Simulation summary

With DFT (PBE), we obtain for Pb substituting for Al in Al (Fm-3m) (1.85% Pb) an average nearest-neighbor distance at the 12-coordinate dopant site of 2.991 Å and an atomic volume change ΔΩ/Ω_0 of 2.022 %.
Calculations on a S substitutional on Br in LaSeBr (#62) (25% S doping) with DFT (PBE) (remark: doubtful: the result may have an error that comes from the set-up or the analysis) yield an average nearest-neighbor distance at the 12-coordinate dopant site of 3.424 Å.
With DFT (PBE), we obtain for a Ba substitutional on K in potassium hexafluorotitanate (#164) (1 in every 6 substituted) an average nearest-neighbor distance at the 12-coordinate dopant site of 2.884 Å and an atomic volume change ΔΩ/Ω_0 of -0.844 %.
Calculations on Ca substituting for Cs in CsCdF3 (R-3m) (under +3% of biaxial strain in the (111) plane (on the ordered crystal's own axes), 1 in 8) with DFT (PBE) yield an average nearest-neighbor distance at the 12-coordinate dopant site of 2.998 Å and an atomic volume change ΔΩ/Ω_0 of -1.569 %.
Calculations on Ag substituting for Li (site 1 of 2) in Li6CuAl (P-6m2) (8.33% Ag) with DFT (r2SCAN) yield an average nearest-neighbor distance at the 12-coordinate dopant site of 2.802 Å and an atomic volume change ΔΩ/Ω_0 of -2.789 %.
With DFT (PBE), we obtain for a Li substitutional on Pt in L12 ScPt3 (#221) (16.7% Li doping) an average nearest-neighbor distance at the 12-coordinate dopant site of 2.821 Å and an atomic volume change ΔΩ/Ω_0 of -1.222 %.
Calculations on Ag substituting for Bi in LiBi (P4/mmm) (1 in 16) with DFT (r2SCAN) yield an average nearest-neighbor distance at the 12-coordinate dopant site of 3.157 Å and an atomic volume change ΔΩ/Ω_0 of -1.374 %.
With DFT (PBE), we obtain for a Sb substitutional on In in LaIn3 (#221) (16.7% Sb doping) an average nearest-neighbor distance at the 12-coordinate dopant site of 3.399 Å and an atomic volume change ΔΩ/Ω_0 of 0.609 %.
With DFT-LDA, we obtain for an Y substitutional on Ba in Ba2ZrTiO6 (#99) (1 in every 6 substituted) (remark: doubtful: the result may have an error that comes from the set-up or the analysis) an average nearest-neighbor distance at the 12-coordinate dopant site of 2.718 Å.